First-principles data

1. pašavaite (Pd3Pb2Te2), Pt_{Pd} defect (9-fold site), 1/12 substitution: PBEsol average DOS within approximately ±0.4 eV of the Fermi level 0.330 states/eV per atom
2. LaCo2BP [I4mm], P_{B}× defect, supercell size: 25 atoms, reference: pure elements: HSE06 (remark: doubtful: it includes the strain energy of another functional's geometry) E_form -1.3 eV
3. LaScAgGa (110) [F-43m], film 7.6 angstroms in thickness: HISS calculated band-gap energy 0.0 eV
4. La2RhBi4 [P-4m2], V_{Bi}× defect (site 1 of 3), supercell size: 28 atoms, reference: pure elements: HSE06 (remark: doubtful: it includes the strain energy of another functional's geometry) E_form 1.1 eV
5. Gd2BiO2 [I4/mmm]: HISS maximum site-projected spin moment 6.848 μB
6. Cu2Al [P-3m1], (10-10) surface, 10.7 Å film: r2SCAN workfunction 4.5 eV
7. LaPdIn (10-10) [P-62m], film 13.1 angstroms in thickness: r2SCAN mean NN distance 2.906 Å, film thickness t from the outermost nuclear positions 11.73 Å, minimum atomic pair distance r_min 2.801 Å
8. tetragonal WO3 [P4/ncc], Mg_{W} defect, 1/8 substitution: PBEsol (remark: doubtful: the cells may differ in a second way, such as a distortion that only some of them made, so their differences needn't come from the stated change) ΔE_sub 7.9 eV
9. GeBi4Te7 [P-3m1], Cl_{Te} defect (site 2 of 4), 1/21 substitution: rMS-RPBEl (remark: doubtful: it includes the strain energy of another functional's geometry) ΔE_sub -0.1 eV
10. ordered Hf0.5Zr0.5Ta2 [F-43m]: PBEsol average DOS within approximately ±0.4 eV of the Fermi level 1.746 states/eV per atom
11. CdZn3S2Te2 [R3m], In substituting for Zn (next to 1 S and 3 Te), 1 in 12: HSE06 calculated largest spacing between adjacent energy levels near the Fermi level 0.541 eV, calculated energy of the lowest unoccupied state relative to the highest occupied state 0.000 eV
12. ordered TiPtS1.5Se2.5 [Pm]: r2SCAN+D3(BJ) lattice parameter a 6.188 Å, b 3.573 Å, unit-cell parameter c 11.31 Å
13. YRh2Zn2 (100) [P4/mbm], film 14.4 angstroms in thickness: r2SCAN workfunction 4.4 eV
14. ordered NaCl0.8Br0.2 (010) [C2/m], film 6.0 angstroms in thickness: MACE-MPA-0 (machine-learned potential) surface energy per unit area 0.4 J/m2
15. CoNiGe [P-62m], (10-10) surface, 11.4 Å film: r2SCAN+rVV10 workfunction 4.7 eV
16. Pt4Ag [I4/m]: EAM (force field) average volume per atom 15 A^3/atom
17. Ti3C2N (010) [Immm], film 10.6 angstroms in thickness: r2SCAN-L workfunction 3.6 eV
18. YMg7C8N16 [C2/m], two solute atoms near each other: HSE06 (remark: doubtful: it includes the strain energy of another functional's geometry) binding energy E_b of the defect pair (negative for attraction) -0.984 eV
19. Ti3Ga2N [P4132], P substituting for N, 1 in 4: r2SCAN+SOC average DOS within approximately ±0.4 eV of the Fermi level 0.639 states/eV per atom
20. In4Ga4P7As [Cm], Cd substituting for In (site 1 of 4), 1 in 12: r2SCAN ΔE_sub 1.1 eV
21. SrS3 [Aea2]: HSE06 calculated band-gap energy 2.1 eV
22. Sc4CoZnGa2 [R-3m], neutral Ga-on-Sc antisite (14-fold site), 32-atom cell, from the pure elements: r2SCAN E_form 1.3 eV
23. Zr2TaNb2VN2 [I4mm]: SevenNet-l3i5 (machine-learned potential) bulk elastic modulus 196 GPa
24. Pd3In2S2 [R-3m], O_{S} defect, 1/8 substitution: SevenNet-l3i5 (machine-learned potential) ΔE_sub -0.5 eV